Computed values

the monoclinic TaW2 (1 0 0) surface [C2/m] (9.6 Å thin film) was studied in DFT-r2SCAN, where its average DOS within approximately ±0.2 eV of the Fermi level equals 1.005 states/eV per atom.

tetragonal MoTaV [P4/nmm] was studied in DFT-HSE06, where its average DOS within approximately ±0.2 eV of the Fermi level equals 0.851 states/eV per atom.

Within DFT-r2SCAN, the orthorhombic AuCaSr2 (1 0 0) surface [Pnma] (11.9 Å thin film) is found to have an average DOS within approximately ±0.2 eV of the Fermi level of 0.853 states/eV per atom.

The (100) surface of V2AuS4 [Imm2] (4.7 Å film) was studied in DFT-PBEsol, where its average DOS within approximately ±0.2 eV of the Fermi level equals 0.616 states/eV per atom.

the orthorhombic CGe3 (0 1 0) surface [Imm2] (11.8 Å thin film) was studied in DFT-PBEsol (remark: doubtful), where its average DOS within approximately ±0.2 eV of the Fermi level equals 0.382 states/eV per atom.

Within DFT-HSE06, a (010)-cut slab of Cr2V3W3 (t_film ≈ 8 Å, surface ∥ parent {110}_tet, Mo replacing the outermost V) is found to have an average DOS within approximately ±0.2 eV of the Fermi level of 0.602 states/eV per atom.

Within optB88-vdW, the (0001) surface of D019 WIr3 [P63/mmc] (8.8 Å film) is found to have an average DOS within approximately ±0.2 eV of the Fermi level of 0.785 states/eV per atom.

the orthorhombic Pt5Ta (0 1 0) surface [Cmmm] (17.7 Å thin film) was studied in DFT-r2SCAN, where its average DOS within approximately ±0.2 eV of the Fermi level equals 0.676 states/eV per atom.

the tetragonal CrZn4 (1 1 0) surface [I4/m] (12.6 Å thin film) was studied in DFT-PBEsol, where its average DOS within approximately ±0.2 eV of the Fermi level equals 0.392 states/eV per atom, its spin polarization around the Fermi energy equals -13.05 % and its largest on-site spin moment equals 3.230 μB.

the tetragonal AuCu2 (0 0 1) surface [I4_1/amd] (17.2 Å thin film) was studied in r²SCAN+rVV10+SOC (remark: doubtful), where its average DOS within approximately ±0.2 eV of the Fermi level equals 0.338 states/eV per atom.

Within HISS, a (100) film of Ru5Rh (about 12 Å thick ({10-11} on the underlying hexagonal axes), with Ag for the outermost Ru) is found to have an average DOS within approximately ±0.2 eV of the Fermi level of 0.758 states/eV per atom.

the monoclinic Al3Cu8 (1 0 0) surface [C2/m] (4.0 Å thin film) was studied in vdW-DF3-opt2 (remark: doubtful), where its average DOS within approximately ±0.2 eV of the Fermi level equals 0.420 states/eV per atom.

the tetragonal HfP2Sc (1 1 0) surface [I4_1/amd] (9.2 Å thin film) was studied in HISS, where its average DOS within approximately ±0.2 eV of the Fermi level equals 0.247 states/eV per atom.

the tetragonal Pt2Ta (1 1 0) surface [I4/mmm] (4.8 Å thin film) was studied in DFT-r2SCAN, where its average DOS within approximately ±0.2 eV of the Fermi level equals 0.667 states/eV per atom.

orthorhombic Au4Pd3Y [Immm] was studied in r²SCAN+SOC, where its average DOS within approximately ±0.2 eV of the Fermi level equals 0.371 states/eV per atom.

the tetragonal CaGeTa (1 0 1) surface [P4/nmm] (14.3 Å thin film) was studied in DFT-HSE06, where its average DOS within approximately ±0.2 eV of the Fermi level equals 0.342 states/eV per atom.

MgLaCu [P-62m] was studied in DFT-PBEsol, where its average DOS within approximately ±0.2 eV of the Fermi level equals 0.932 states/eV per atom.

Within SG4, tetragonal ordered Ta1.5Nb0.5Mo [P4/mmm] is found to have an average DOS within approximately ±0.2 eV of the Fermi level of 0.961 states/eV per atom.

Within DFT-r2SCAN, the monoclinic GeO6V2 (1 0 0) surface [C2/m] (20.6 Å thin film) is found to have an average DOS within approximately ±0.2 eV of the Fermi level of 0.277 states/eV per atom, a spin polarization around the Fermi energy of 100 % and a largest on-site spin moment of 1.040 μB.

Within DFT-HSE06, the triclinic Ag4Al5 (1 0 0) surface [P-1] (16.1 Å thin film) is found to have an average DOS within approximately ±0.2 eV of the Fermi level of 0.233 states/eV per atom.

the trigonal LaSr2Te3 (10-10) surface [P-3m1] (11.9 Å thin film) was studied in DFT-HSE06, where its average DOS within approximately ±0.2 eV of the Fermi level equals 0.458 states/eV per atom.

trigonal Al3As2InN2 [P3m1] was studied in DFT (LDA), where its average DOS within approximately ±0.2 eV of the Fermi level equals 0.083 states/eV per atom.

Within optB88-vdW, the monoclinic Al9Nb2Ta (1 0 0) surface [C2/m] (8.5 Å thin film) is found to have an average DOS within approximately ±0.2 eV of the Fermi level of 0.805 states/eV per atom.

Within SCAN+rVV10, a 2D slab of monoclinic zirconium tritelluride [P2_1/m] (N = 3 layers) is found to have an average DOS within approximately ±0.2 eV of the Fermi level of 0.267 states/eV per atom.

the trigonal Al4Cu2Ni3Pt (11-20) surface [P3m1] (6.0 Å thin film) was studied in DFT-HSE06, where its average DOS within approximately ±0.2 eV of the Fermi level equals 0.372 states/eV per atom.

A (100)-cut slab of nickel disulphide (approx. thickness 9 Å, Te instead of the outermost S) was studied in DFT-HSE06, where its average DOS within approximately ±0.2 eV of the Fermi level equals 0.459 states/eV per atom.

Within DFT-PBEsol, the tetragonal MnPd4Ti3 (1 1 0) surface [P4/mmm] (8.7 Å thin film) is found to have an average DOS within approximately ±0.2 eV of the Fermi level of 0.978 states/eV per atom.

Within SG4, the (10-10) surface of RuIr3 [P63/mmc] (9.4 Å film) is found to have an average DOS within approximately ±0.2 eV of the Fermi level of 1.356 states/eV per atom.

The (100) surface of WCrB [Immm] (4.6 Å film) was studied in DFT-PBEsol, where its average DOS within approximately ±0.2 eV of the Fermi level equals 1.099 states/eV per atom.

the tetragonal NbSi2Ta2 (1 0 0) surface [P4/mbm] (6.7 Å thin film) was studied in DFT-PBEsol, where its average DOS within approximately ±0.2 eV of the Fermi level equals 0.933 states/eV per atom.

the tetragonal BaNiSi (1 0 1) surface [P4/nmm] (11.1 Å thin film) was studied in optB88-vdW, where its average DOS within approximately ±0.2 eV of the Fermi level equals 0.710 states/eV per atom.

the tetragonal Al8Cu (1 1 0) surface [I4/mmm] (11.9 Å thin film) was studied in DFT-HSE06, where its average DOS within approximately ±0.2 eV of the Fermi level equals 0.313 states/eV per atom.